DFT results

crystal  space group  case  theory  remark  result
dicesium tin hexaiodide double perovskite  -  carriers: holes  HSE  -  HSE06 minimum direct VB1–VB2 splitting near the VBM 0.00 eV
copper gallium tin telluride CuGaSnTe4  No. 82  -  HSE  -  formation energy -0.32 eV/atom
Ru2TaIn  Fm-3m  -  r2SCAN+rVV10  -  calculated energy gap 0.00 eV
palladium rhenium oxide PdRe2O8  No. 20  -  vdW-DF3-opt2  with spin-orbit coupling  decomposition energy (negative if stable) 42 meV per atom
digallium pentatelluride  No. 87  temperature: 300  r2SCAN+rVV10  -  phonon thermal conductivity along the c axis at 300 K from r2SCAN Boltzmann transport calculations 4.23 W/mK
cobalt germanide Co3Ge  No. 225  -  r²SCAN  -  incompressibility 199 GPa
SSeSn2  No. 160  (10-14) surface  r²SCAN  -  surface energy per unit area 0.15 J/m2
ZnGa2GeN4  Pmn21  temperature: 300  r²SCAN  -  phonon thermal conductivity along the c axis at 300 K from r2SCAN Boltzmann transport calculations 95.45 W/mK
zinc cobalt sulfide Zn2CoS3  No. 119  -  r2SCAN+rVV10  -  G 35 GPa; Young's modulus 92 GPa
MgBeTe2  I-42d  -  HSE  -  calculated Eg^dir 2.86 eV; calculated band-gap energy (incl. SOC) 2.58 eV; ρ_calc 4.35 g/cc; decomposition energy (negative if stable) 39 meV per atom
Pd7Zn8 intermetallic  No. 71  spin-orbit: if heavy  r²SCAN  -  lowest principal resistivity ρ_min at 300 K (phonon scattering only) 4.08 uOhm cm; ratio of the resistivity along the least conductive direction to that along the most conductive 2.11; ρph(77 K) from Ziman's formula (r2SCAN, with any SOC correction) 1.10 uOhm cm; phonon-limited TCR at 300 K (r2SCAN, including any SOC correction) 0.351 % per K; Drude momentum relaxation time of electrons at 300 K in r2SCAN, with any spin-orbit coupling correction included 18.8 fs; unscreened plasma frequency (r2SCAN, spin-orbit corrected where applicable) 6.63 eV
yttrium cobalt carbide YCoC  No. 131  -  PBEsol, at 300 K with vibrations  -  PBEsol volume at 300 K including vibrational effects 14.73 Å3/atom